Computed values

W3MoSe4Te4 (space group Pm), +3.6% shear strain between [001] and [010] / LDA / calculated VBM–CBM gap 0.00 eV
KAgCl2 (space group P-3m1) / r2SCAN / calculated VBM–CBM gap 3.17 eV
zinc-blende ZnSe (space group F-43m), -1% biaxial strain in the (001) plane / PW91 / calculated VBM–CBM gap 1.12 eV; vs expt.: unstrained ZnSe (zincblende, F-43m): band gap 2.7 eV (298 K)
Hf3Fe6Sn2C (space group P-3m1) / r2SCAN (remark: doubtful: so small a gap may close between the k-points) / calculated VBM–CBM gap 0.09 eV